1. ordered In0.8Ga0.2Te0.6Se0.4 [C2/m, no. 12]: PBEsol average DOS within approximately ±0.4 eV of the Fermi level 0.441 states/eV per atom
2. NbCo5 [F-43m], neutral Co vacancy (6-fold site), 24-atom cell: PBEsol average DOS within approximately ±0.4 eV of the Fermi level 1.331 states/eV per atom, spin polarization near E_F -59.50 %, M_tot per cell 22.02 μB, max. atomic spin moment m_s 1.534 μB
3. ordered TaNbSe1.5S1.5 [Pm, no. 6]: LDA average DOS within approximately ±0.4 eV of the Fermi level 0.466 states/eV per atom
4. Mg2In3MnS8 [R-3m], neutral Mg vacancy, 28-atom cell: r²SCAN average DOS within approximately ±0.4 eV of the Fermi level 0.239 states/eV per atom, spin polarization near E_F 27.02 %, M_tot per cell 6 μB, max. atomic spin moment m_s 3.379 μB
5. Cr3Si-type Mo3Sn, molybdenum-site lanthanum (La_Mo), 8.33% La: SOGGA11 average DOS within approximately ±0.4 eV of the Fermi level 0.621 states/eV per atom
6. Hf2TiCu4Si4 [C2/m, no. 12], neutral copper-on-silicon antisite (Cu_Si) (next to 2 Cu, 4 Hf, 1 Si and 2 Ti), 33-atom cell: HSE06 average DOS within approximately ±0.4 eV of the Fermi level 0.301 states/eV per atom
7. Y4AgSeS2 [P2/m, no. 10], sulfur-site bromine (Br_S) (site 2 of 2), 1 in 8: LDA average DOS within approximately ±0.4 eV of the Fermi level 0.551 states/eV per atom
8. spinel Mg2VO4: AM05+U average DOS within approximately ±0.4 eV of the Fermi level 0.343 states/eV per atom, spin polarization near E_F 100 %, max. atomic spin moment m_s 1.175 μB